First-principles data

Within rev-vdW-DF2, a 2D form of monoclinic ordered PtS₀.₅SeTe₀.₅ (space group P2₁) (3-layer-thick film) (remark: doubtful) is found to have an ionization potential of 5.69 eV. A lead-on-magnesium substitution (14-fold site) in tetragonal GeLa₄Mg₃ (space group P4/mmm) (1 of 12 replaced) was studied in mBEEF, where its near-Fermi-level density of states (DOS, window half-width ≈ 0.4 eV) equals 0.877 states/eV per atom.